* fluorinated m-HfO₂(001) with 7.6 bridging F/nm², surface Hf atom (bonded to 4 O and 2 F, and to N of the adsorbate; 1.0 Å below the adsorbate-free surface's top heavy atom) beside intact adsorbed N2H4, coverage 0.95 × 10¹⁴ cm⁻²: r2SCAN ΔSCF on r2SCAN+rVV10 geometries (remark: its lab check passed, but had no case like this; one of several forms of this termination; the surface is metastable, as it has a lower form; less sure for a transition metal in a compound) Hf 4f7/2 chemical shift referenced to the substrate's own Hf 4f7/2 line 0.12 eV, initial-state contribution to the Hf 4f7/2 core-level shift relative to the substrate peak -0.17 eV, final-state term of ΔE_B(Hf 4f7/2) relative to the substrate peak 0.29 eV